Simulation summary

La₃Hf gate on a-HfSiO₄ / r2SCAN with HSE06 band edges (remark: a learned potential made the glass; doubtful) / hole barrier 5.12 eV
copper germanium selenide (010) [Cc] covered by NbIr(100) [P4/mmm] / r2SCAN+rVV10 with HSE06 band edges (remark: this method failed a lab check: a barrier's change between two metals on one substrate) / electron barrier 0.114 eV / hole barrier 0.370 eV